DFT results

formula, symmetry, system, theory, result
Cu2Ag, Fd-3m, -, PET-OMat-S (machine-learned potential), lowest Γ-point phonon frequency excluding acoustic modes (imaginary reported as negative) 64.49 1/cm
Nb3W4Mo, P4/mmm, -, PBEsol, elastic stiffness constant C33 440.5 GPa; elastic stiffness constant C44 88.80 GPa; νH 0.323; vL (polycrystal) 5.336 km/s; polycrystalline transverse sound velocity 2.729 km/s; elastic Debye temperature θD 359.5 K
RbNaLiP, R3m, -, r2SCAN, cell volume per atom 28.5 Å³ per atom
Cs2Sn2Cl5I, Amm2, +1% biaxial strain in the (001) plane, HSE06, unit-cell parameter a 5.677 angstrom; length of lattice vector b 12.05 angstrom; length of lattice vector c 11.44 angstrom; ρ 3.427 g/cm^3; mean nearest-neighbour distance 2.919 angstrom; shortest Cs nearest-neighbour distance 3.585 angstrom
Y2O3, R-3c, -, r2SCAN, max. Γ phonon freq. (computed cell) 585.6 1/cm
CoIrAg, I4mm, -, WC, magnetic moment 0.64 μB/atom
Mg3ZnO4, P3m1, -, HSE06, calculated smallest direct gap 3.850 eV
Al2SbBi, I-42d, -, r2SCAN, formation energy from the elements -0.13 eV per atom